Simulation summary

According to r2SCAN+rVV10, the etch step (*Si)2(*SiF)SiF → the surface without it + SiF2(g) (SiF2 leaving, with its neighbour's F; biaxially strained by +2%) on F-terminated Si(100)-(2×1) (one F per dimer atom) (1.23 nm² cell) (remark: this method missed its lab check on barriers; for the first to leave a perfect terrace) has a forward barrier height ΔE‡ of 4.78 eV, an activation barrier in the backward direction from an intermediate of 0.50 eV and a maximum energy increase from any state to any later state along the reaction path, counting desorption of 5.20 eV.
According to harmonic transition-state theory on RPBE//rev-vdW-DF2, the bond-breaking step (CH₃)₃CNH₂* → CH₃C(CH₂)(CH₃)NH₂* + H* on fluorine-precovered ruthenium (0001), 11.8 F nm⁻² (1.02 nm² cell) (remark: the barrier may be too high, as the path starts above the reactants' lowest state; may be too fast, as any rise to the separated fragments isn't counted) has a decadic logarithm of the forward rate coefficient in s⁻¹ at 200 °C of -9.2, a decadic logarithm of the forward rate coefficient in s⁻¹ at 300 °C of -5.5 and a decadic logarithm of the forward rate coefficient in s⁻¹ at 400 °C of -2.9.
At the DFT-r2SCAN level, an O atom (bonded to 2 In and 1 Ga at 1.84 to 2.09 Å) in amorphous indium gallium oxide with an atomic In:Ga ratio of 1:2 (defect-free, quenched sample 8) (remark: such values missed their lab check; a learned potential made the glass) shows an electric quadrupole coupling constant C_Q of the O-17 nucleus of -4.71 MHz and a η_Q of 0.88.
According to binary-encounter-Bethe (BEB) theory on G0W0 levels//ωB97X-D3(BJ), gaseous SiMe3(NCO) (name: (isocyanato)trimethylsilane) (remark: not checked against measurements) has a 100 eV total electron ionisation (EI) cross-section of 16.7 Å², a 200 eV total electron ionisation (EI) cross-section of 13.4 Å², a 500 eV total electron ionisation (EI) cross-section of 7.87 Å² and a 1000 eV total electron ionisation (EI) cross-section of 4.78 Å².
According to r2SCAN+rVV10, the reaction O-Hf(C5H5)(NMe2)2* + H2O → O-Hf(C5H5)(NMe2)(OH)* + HNMe2 (co-reactant's ligand exchange; following O-H* + HfCp(NMe2)3 → O-Hf(C5H5)(NMe2)2* + HNMe2; the grafted Hf is bonded to two O of the surface) on hydroxylated monoclinic ZrO2(-111), with 4.5 bridging OH per nm² (1.33 nm² cell) (remark: this method missed its lab check on barriers; a higher saddle may lie on the way; the barrier may be largely the molecule's release from another site; the path ends above the lowest product, and the step's own rise may be far lower) has an energetic span δE, max(E_j − E_i) with state j after state i, desorption included of 1.01 eV.
At the HSE06-D3(BJ) on r2SCAN+rVV10 geometries level, a bilayer of GaSe-type Ga2SSe (S-Ga-Ga-Se from the bottom) on H-MoTe2 midway between AbA BccB and AbA CaaC stacking (sites lettered from the bottom, anions in capitals, strained to a common lattice) (remark: not checked against measurements; sensitive to the layer spacing, which this method didn't relax) shows an energy relative to AbA BccB stacking of 33.55 meV per unit cell.
At the LAK on r2SCAN geometries level, a Ga atom (bonded to 4 O; 3.53 Å from the defect) at an O vacancy with one H 2.4 Å away (charge -1; as H on metal; the missing O was bonded to 3 In and 1 Ga; the metals nearest to the vacant site are Ga at 1.4 Å, In at 1.9 Å, In at 2.1 Å, In at 2.5 Å and Ga at 3.4 Å) in amorphous InGaZnO₄ (remark: such values missed their lab check; a learned potential made the glass; it may ionize in a larger cell; metals trap two of the electrons, and in HSE06 such forms are almost never as stable as charge +1) shows a ⁷¹Ga C_Q of 24.4 MHz.
According to DFT-HSE06, V_O + H near the Al₂O₃/GaN(0001) interface (1.1 Å into the amorphous Al2O3 from interface 2, the N face, (000-1), of GaN against Al2O3) (remark: one site in one model; the passivant doesn't stay bonded at the defect; its depth differs with its charge) has a net spin polarization N↑ − N↓ in charge state 0 of 1 μ_B, a shortest bond length of the H atom, to N, charge state 0 of 1.037 Å, an atomic charge of H in the intrinsic atomic orbital basis, charge state 0 of 0.27 e and a Hirshfeld spin population of the most spin-polarized atom, Ga, charge state 0 of 0.24 μ_B.
According to optB88-vdW//rev-vdW-DF2, the reaction Ni(CH3CH(CH2)CH3)Cl* + H* → NiCl* + CH3CH(CH3)CH3* on Al-terminated Ni2Al3(10-11) (remark: the same calculation in rev-vdW-DF2 missed its lab check; the path may rise further; only an estimate, as no saddle converged) has a transition-state energy relative to the separately adsorbed reactants of 1.09 eV.
At the r2SCAN+rVV10 level, a lone W adatom on the Ti-alloyed Cu(111) surface, with Ti in 25% of top-layer sites (remark: this method missed its lab check on metal adatoms; the adatom is metastable, as it's lower once it enters or rearranges the surface; the added element's arrangement is assumed) shows an adsorption energy referenced to the isolated gas-phase atom (negative if bound) of -3.844 eV.
According to rev-vdW-DF2 on r2SCAN+rVV10 geometries, one fluorine atom on suspended defect-free monolayer 1H-MoS₂ (at the transition state for passing through) (remark: bonds of the sheet break open) has a total spin magnetic moment of 1 μ_B.
According to HSE06-D3(BJ)//r2SCAN+rVV10, the reaction Ga* + 3 F* + 2 HNMe2(g) → Ga vacancy + GaF(NMe2)2(g) + 2 HF(g) at a top Ga atom (originally bonded to 6 F) on GaF₃(01-12) surface at a six-coordinate site (2.01 nm² cell) (remark: r2SCAN+rVV10 missed its lab check on which materials etch) has an overall ΔE per removed atom of 4.78 eV.